Simulation summary

Formula, Symmetry, System, Functional, Average N 1s binding energy (core-hole method) [eV], Range of N 1s core-level binding energies across sites [eV]
B5C36N5, P1, element: N, "r²SCAN, with a core hole", 398.19, 0.71